{"formula": "V4CrCo", "sg": "P4/mmm, no. 123", "xc": "r2SCAN", "real permittivity ε′ at 633 nm": 1.8, "ε_2 at 633 nm": 30}
{"formula": "Ni15Zn4Ga", "sg": "P4/mmm, no. 123", "xc": "r2SCAN", "resistivity–mean free path product along the worst axis [×10⁻¹⁶ Ω m²]": 12.7, "spin polarization P of the electric current [%]": 23}